PBEsol ΔSCF on r2SCAN+rVV10 geometries run on TMS-functionalized α-cristobalite SiO2(101) with 2.4 O-TMS and 2.4 OH per nm², surface O atom (bonded to H and Si, and to Zr of the adsorbate; 3.4 Å below the adsorbate-free surface's top heavy atom) beside intact adsorbed ZrCl4, surface coverage 0.61 nm⁻² (remark: its lab check passed, but had no case like this; one of several forms of this termination) finished: core-level O 1s binding energy (from the vacuum level of the adsorbate-free surface, calibrated to one measured line) = 538.67 eV, core-level O 1s binding-energy shift (relative to the substrate's own line) = 1.44 eV
HSE06 ΔSCF on r2SCAN+rVV10 geometries run on hydroxylated m-HfO2(-111) with terminal and bridging OH coverages of 2.3 and 2.3 nm⁻², surface O atom (bonded to 2 Hf; accepting an H bond from N; 0.7 Å below the adsorbate-free surface's top heavy atom) beside reacted Sn(NMe2)4 (turned into C8H25N4Sn (with H from the slab, on Hf and O)), surface coverage 0.76 nm⁻² (remark: its lab check passed, but had no case like this; other products may be lower) finished: core-level O 1s binding energy (from the vacuum level of the adsorbate-free surface, calibrated to one measured line) = 534.31 eV, core-level O 1s binding-energy shift (relative to the substrate's own line) = -0.89 eV